SnSi4 (space group C2/m) / GGA-PBEsol / modulus of rigidity (Hill average): 49.63 GPa / VRH Young's modulus: 123.1 GPa / Hill-averaged Poisson ratio: 0.240 / empirically estimated Vickers hardness: 7.495 GPa / longitudinal sound velocity vl (polycrystalline): 6.522 km/s
Nb2ZrHf2N5 (space group #166) / MACE-MPA-0 (machine-learned potential) / modulus of rigidity (Hill average): 110.9 GPa / VRH Young's modulus: 294.3 GPa / elastic stiffness c11: 420.9 GPa / elastic stiffness c12: 193.0 GPa / elastic stiffness c13: 234.6 GPa / elastic stiffness c33: 384.7 GPa
BiSrBaCl (space group #123) / BLYP (remark: doubtful) / modulus of rigidity (Hill average): 14.44 GPa / VRH Young's modulus: 35.79 GPa / elastic stiffness c11: 42.36 GPa / elastic stiffness c12: 16.94 GPa / elastic stiffness c13: 6.21 GPa / elastic stiffness c33: 63.11 GPa
Hg2Zn2SeSTe2 (space group #25) / Stillinger-Weber (force field) / modulus of rigidity (Hill average): 21.58 GPa / VRH Young's modulus: 58.10 GPa
MgSnN2 (space group P3m1) / DFT-LDA (remark: doubtful) / modulus of rigidity (Hill average): 65.55 GPa / VRH Young's modulus: 167.7 GPa / elastic stiffness c11: 231.9 GPa / elastic stiffness c12: 94.83 GPa / elastic stiffness c13: 66.90 GPa / elastic stiffness c33: 220.9 GPa
WTiO5 (space group #26) / SevenNet-0 (machine-learned potential) / modulus of rigidity (Hill average): 15.80 GPa / VRH Young's modulus: 34.99 GPa / Hill-averaged Poisson ratio: 0.107 / longitudinal sound velocity vl (polycrystalline): 2.876 km/s / shear sound speed (polycrystalline): 1.907 km/s / Debye temperature (elastic): 241.5 K
Ni2Pt3Cu5 (space group #10) / EAM (force field) (remark: doubtful: it relaxed to a cell whose proportions differ from the given one's by over 8%) / modulus of rigidity (Hill average): 52.98 GPa / VRH Young's modulus: 144.2 GPa / Hill-averaged Poisson ratio: 0.361 / longitudinal sound velocity vl (polycrystalline): 4.144 km/s / shear sound speed (polycrystalline): 1.935 km/s / Debye temperature (elastic): 283.5 K
B2 PtSc / GGA-PBE / modulus of rigidity (Hill average): 43.67 GPa / VRH Young's modulus: 118.3 GPa / elastic stiffness c11: 179.6 GPa / elastic stiffness c12: 113.8 GPa / elastic stiffness c44: 52.77 GPa / Hill-averaged Poisson ratio: 0.355
PbSiGe2 (space group P-4m2) / GGA-PBE / modulus of rigidity (Hill average): 28.76 GPa / VRH Young's modulus: 72.21 GPa / elastic stiffness c11: 91.23 GPa / elastic stiffness c12: 24.38 GPa / elastic stiffness c13: 33.66 GPa / elastic stiffness c33: 76.86 GPa
BeLiAs (space group #194) / PET-MAD-S 1.6 (machine-learned potential) / modulus of rigidity (Hill average): 36.27 GPa / VRH Young's modulus: 89.00 GPa / elastic stiffness c11: 183.7 GPa / elastic stiffness c12: 52.18 GPa / elastic stiffness c13: 12.34 GPa / elastic stiffness c33: 58.14 GPa
GaInAsSb (space group #156) / GGA-PBE / modulus of rigidity (Hill average): 24.19 GPa / VRH Young's modulus: 61.55 GPa / elastic stiffness c11: 77.21 GPa / elastic stiffness c12: 31.62 GPa / elastic stiffness c13: 21.91 GPa / elastic stiffness c33: 100.8 GPa
InSbSe2Te (space group #160) / DFT-LDA / modulus of rigidity (Hill average): 15.58 GPa / VRH Young's modulus: 41.70 GPa / elastic stiffness c11: 87.91 GPa / elastic stiffness c12: 39.54 GPa / elastic stiffness c13: 29.51 GPa